First-principles data

| Crystal | Symmetry | System | Theory | Remark | Result |
|---|---|---|---|---|---|
| gas-phase reaction AlHI2 → AlI2 + H | - | - | a collision-limit estimate on ωB97M(2)//PBE0-D3(BJ) with Lindemann falloff | not checked against measurements | log10 of an upper bound on the rate constant in s⁻¹ (300 °C, in 100 Pa of N2) -17.6 |
| gas-phase dissociative ionization e⁻ + TiMeCl → TiMe + Cl⁺ + 2 e⁻ | - | - | r2SCAN-D4//ωB97X-D3(BJ) | not checked against measurements | thermochemical threshold energy at 0 K 17.97 eV |
| MnCp2 adsorbed on bare Cu(111) | - | coverage 1.14 per nm², intact | rev-vdW-DF2 | the same calculation in r2SCAN+rVV10 missed its lab check | adsorption energy (negative if bound) -0.62 eV |
| wurtzite AlN | P63mc | Zn on Al's site, net spin 2 μB at charge +1 and 1 μB at charge 0 | DD-r2SCAN | such values missed their lab check | vertical emission energy if radiative (electron capture at charge +1) 5.34 eV; vertical photoionization energy (hole release from charge +1) 1.31 eV |
| gallium nitride (GaN) | - | oxygen interstitial, charge -1, spin 1/2, about Cs symmetry, nucleus: Ga with 5 N at 1.97 to 2.27 Å, 2.27 Å from the atom with the most spin | PBEsol on HSE06 geometries | this charge is never the stable one | quadrupole coupling eQVzz/h of ⁶⁹Ga 9.59 MHz; net spin on the atom (in its Voronoi cell) 0.011 electrons |
| rhodium (211) substrate carrying an adsorbed layer of atomic carbon | - | cell cross-section 1.07 nm^2 | RPBE//rev-vdW-DF2 | - | mean formation energy per adsorbate (0.9 per nm², against CH4(g) and H2(g)) 1.34 eV; mean formation energy per adsorbate (3.7 per nm², against CH4(g) and H2(g)) 1.57 eV |
| polar orthorhombic (space group No. 29) Hf0.5Zr0.5O2 with Sc on 6.25% of cation sites, compensating V_O on 1.56% and uncompensated V_O on 1.56% of O sites | - | 0 GPa, one Hf15Zr15Sc2O62 quasirandom supercell, spatially uniform +P to −P switching, cross-plane oxygen motion through Pbcm | DFT (LDA) | the same calculation in r2SCAN+rVV10 missed its lab check; real films switch at far lower fields | intrinsic coercive field from the path's steepest slope (forward) 17.1 MV/cm; intrinsic coercive field from the path's steepest slope (backward) 16.8 MV/cm |
| CH3NH* → CH3N* + H* on the Mo/N-terminated β-Mo2N(001) surface | - | - | rev-vdW-DF2 | this method missed its lab check | activation barrier from the adsorbed reactant 1.13 eV |
| interstitial C at the Σ3 (112)[1-10] symmetric tilt grain boundary in fluorite CoSi2 | - | solute coverage of 0.96 nm⁻² | DFT (r2SCAN) | not checked against measurements | segregation energy from the same sort of site in bulk CoSi2 (negative if bound) (most stable site) -1.15 eV |
| fluorinated monoclinic HfO2(-111), with 18.3 F per nm² | - | etch step *HfF4 + HCl(g) → *HfF4-Cl + H (on 1 O) (HCl splitting its H-Cl bond), at a site where one Hf atom starts bonded to O at 1.96, O at 1.98, O at 2.22, F at 2.01, F at 2.05, F at 2.14, F at 2.34 Å, 1.31 nm² cell | rev-vdW-DF2//r2SCAN+rVV10 | not checked against measurements; the surface is metastable, as it has a lower form | activation barrier (from the adsorbed state) 1.19 eV; transition-state energy (relative to the separated reactants) 0.90 eV; reverse barrier 0.00 eV; overall barrier (largest rise from any state to a later one) 1.19 eV |
| a-InGaZnO4 at a low density of 4.75 g/cm³ | - | O atom (bonded to 3 In and 1 Zn; 2.69 Å from the defect) at an O vacancy holding one H (charge -1; as H on metal; the missing O was bonded to 3 In; nearest metals In at 2.0 Å, In at 2.2 Å, In at 2.3 Å, Ga at 3.2 Å and Zn at 3.6 Å) | LAK on r2SCAN geometries | such values missed their lab check; a learned potential made the glass; it may ionize in a larger cell; metals trap two of the electrons, and in HSE06 such forms are almost never as stable as charge +1 | quadrupole coupling C_Q of ¹⁷O 1.92 MHz |
| gas-phase reaction AsH2(NHtBu) → AsH + tBuNH2 | - | - | transition-state theory on PBE0-D3(BJ) | not checked against measurements; the products need a change of spin | log10 of the high-pressure rate constant in s⁻¹ (200 °C) -6.4; log10 of the high-pressure rate constant in s⁻¹ (300 °C) -3.0; log10 of the high-pressure rate constant in s⁻¹ (400 °C) -0.5 |
| cubic rocksalt (B1) AlN with zinc and titanium substituting 16.7% and 16.7% of the cations, respectively | - | unstressed, disorder represented by a single Al32Zn8Ti8N48 quasirandom cell | r2SCAN+rVV10 | - | mean Bader charge of Al 2.54 e; mean Bader charge of Ti 2.10 e; mean Bader charge of Zn 1.21 e; mean Bader charge of N -2.24 e |
| O_i in a-In2O3 | - | site optimized at q = 0 to a peroxide unit, with In neighbors 2.12 and 2.20 Å from one O and 2.17 and 2.21 Å from the other | DD-PBE0 | a learned potential made the glass; not checked against measurements, and a related check on crystals missed; a single hole may be bound too weakly; one site in one model | effective correlation energy U -0.81 eV |
| Ru_5 cluster adsorbed on Pt(111) | - | before reaction with the surface | DFT (PBEsol) | the same calculation in r2SCAN+rVV10 missed its lab check | energy of the heaped or upright form less the flat-lying form 0.24 eV |
| gaseous ReCl2⁻ | - | anion of: rhenium dichloride | ωB97M-V//ωB97X-D3(BJ) | - | ground-state spin multiplicity 5 |